Computed values

HSE06 ΔSCF on r²SCAN+rVV10 geometries gives an O atom (bonded to C, and to Hf of the surface; O-C 1.29 Å, O-surface Hf 2.13 Å) of intact adsorbed CoCp(CO)2 on clean monoclinic HfO2(-111) surface (adsorbed at a surface density of 0.76 × 10¹⁴ per cm²) (remark: its lab check passed, but had no case like this) an EB(O 1s) (adsorbate-free surface E_vac = 0, calibrated to one experimental line) of 536.26 eV and an O 1s BE shift from the substrate signal of 0.77 eV.

LAK on r²SCAN geometries predicts that an O atom (bonded to 1 In and 2 Ga; 2.86 Å from the defect) at an O vacancy (charge +2; the missing O was bonded to 3 In and 1 Ga; nearest metals In at 2.4 Å, In at 2.4 Å, Ga at 2.5 Å, In at 2.6 Å and Ga at 3.1 Å) in amorphous In-Ga oxide (In:Ga = 1:1) (remark: such values missed their lab check; a learned potential made the glass; includes a lasting rearrangement of the glass) has a ¹⁷O quadrupole coupling C_Q (eQV_zz/h) of 2.87 MHz.

HSE06 gives Nb on the Ga site (Nb_Ga) in zinc-blende GaP (space group F-43m, No. 216) (most stable geometry for each charge state) (remark: not checked against measurements) a V_rel (q = +1, EF = VBM) of 8.4 Å3, a trace of the relaxation volume tensor for q = +1, EF at the CBM of 5.2 Å3, a lowest (most negative or least positive) strain derivative of the formation energy among defect orientations, (001) biaxial tension, charge state +1, Fermi level at the valence band maximum of -65 meV/%, a max. slope of formation energy vs. (001) biaxial tensile strain across orientational variants of the defect, q = +1, EF = VBM of -29 meV/%, a strain sensitivity of the defect formation energy under [110] uniaxial tensile stress, signed minimum over orientations (q = +1, Fermi level at VBM) of -32 meV/% and an upper limit over orientations of the formation energy vs. tensile strain slope, uniaxial stress along [110], charge +1, Fermi energy at the valence band edge of -14 meV/%.

HSE06 on r²SCAN geometries predicts that an O atom (bonded to 2 In, 1 Ga and 1 Zn; 2.84 Å from the defect) at an O vacancy (charge 0; the missing O was bonded to 3 In and 1 Ga; nearest metals Ga at 1.6 Å, In at 1.8 Å, In at 2.6 Å, In at 2.7 Å and Ga at 3.2 Å) in amorphous In-Ga-Zn oxide (In:Ga:Zn = 1:4:1) (remark: such values missed their lab check; a learned potential made the glass) has a ¹⁷O quadrupole coupling C_Q (eQV_zz/h) of 2.72 MHz.

RPBE//rev-vdW-DF2 predicts that the reaction SiH2Cl2* → SiHCl2* + H* on Si-terminated PtSi(011) (axes b < a < c) precovered with 3.8 CH3 per nm² (1.58 nm² surface supercell) (remark: the reactant is unbound in this method, so this means little) has an activation energy from the adsorbed reactant of 0.37 eV.

G0W0@ωB97X-D3(BJ)//ωB97X-D3(BJ) gives gaseous SnMe3(tBu) (name: (tert-butyl)trimethyltin) (remark: not checked against measurements) a BE of occupied level 8 (levels counted from the highest, degeneracies grouped) of 14.3 eV, a BE of occupied level 9 (levels counted from the highest, degeneracies grouped) of 15.0 eV, a BE of occupied level 10 (levels counted from the highest, degeneracies grouped) of 15.9 eV, a BE of occupied level 11 (levels counted from the highest, degeneracies grouped) of 18.0 eV, a BE of occupied level 12 (levels counted from the highest, degeneracies grouped) of 21.7 eV and a BE of occupied level 13 (levels counted from the highest, degeneracies grouped) of 22.2 eV.

ωB97M-V/SMD//B3LYP-D4 gives the cleavage of the Ti-O bond in Ti(OH)3-OSi(OH)3 (a model cluster for Ti silicate) by aqueous H3PO4 (3 added explicit waters, c(etchant) = 1 mol/L, via initial addition of the new group to the metal) (remark: this method missed its lab check; the change with temperature is unreliable; the metal has fewer neighbors than in many solids, so may react far more easily than its film; the metal may hold too few waters; ωB97M-V's barriers on metals are below measured ones; forms with a further bridge, which can be much lower, were left out) an activation free energy at 80 °C (largest rise from the reactants or any earlier minimum) of 45.5 kJ mol⁻¹, a log10 k (Eyring, per bond, k in s⁻¹, 80 °C, 1 M etchant) of 6.1 and an activation free energy at 160 °C (largest rise from the reactants or any earlier minimum) of 46.6 kJ mol⁻¹.

BEEF-vdW on rescaled rev-vdW-DF2 geometries gives the (111) face of palladium with one rhodium atom incorporated substitutionally in its first atomic layer (remark: the same calculation in rev-vdW-DF2 missed its lab check on pure metals) a formation energy of substitutional Rh on the Pd site (referenced to the elemental solids) of 0.60 eV and a solute segregation energy (zero at the corresponding site 4.5 Å deep, negative where this site is more stable) of 0.31 eV.

optB88-vdW on rev-vdW-DF2 geometries predicts that an ordered monolayer of the carboxylic acid C7H5F9O2 (R-COOH → RCOO* + ½ H2, R = 1H,1H,2H,2H-perfluorohexyl) on unmodified NiAl (110) surface (surface density 2.89 molecules per nm², 1 in each cell) (remark: not checked against measurements) has a SAM formation energy per molecule vs the unfunctionalized surface and gas-phase precursor (negative if exothermic) of -2.32 eV.

r²SCAN+rVV10 gives polar orthorhombic ZrO2 (S.G. 29, Pca21), 1.56% O site vacancies, uncompensated (Zr32O63 supercell of a (111) film at -2% biaxial strain, uniform switching path through Pbcm with oxygen crossing the cation planes) a volume per cation site at the transition state of 32.40 Å3 and a calculated band gap (at the transition state) of 2.00 eV.

HSE06 on r²SCAN geometries predicts that an O atom (bonded to 1 In, 1 Ga and 1 Zn; to 2 In, 1 Ga and 1 Zn without the defect; 2.83 Å from the defect) at interstitial H (charge -1; as a hydroxyl; nearest metals Zn at 2.3 Å, In at 2.6 Å, Ga at 2.8 Å, In at 2.9 Å and Zn at 3.0 Å) in amorphous InGaZnO_x (In/Ga/Zn molar ratio 5/1/3) (remark: such values missed their lab check; a learned potential made the glass; it may ionize in a larger cell; metals trap two of the electrons, and in HSE06 such forms are almost never as stable as charge +1) has a ¹⁷O quadrupole coupling C_Q (eQV_zz/h) of 5.45 MHz.

HSE06 predicts that Te on the O site (Te_O) in alpha-quartz SiO2 (charge +1, spin 1/2, about C1 symmetry, nucleus: Te with 2 Si at 2.45 to 2.47 Å, part of the defect and with the most spin) (remark: the isotropic part lacks core polarization; in a test radical the isotropic part was over 25% off the all-electron value) has a smallest-magnitude principal value of the ¹²⁵Te hyperfine tensor of 1462 MHz, an intermediate-magnitude principal value of the ¹²⁵Te hyperfine tensor of 1486 MHz and a largest-magnitude principal value of the ¹²⁵Te hyperfine tensor of -1649 MHz.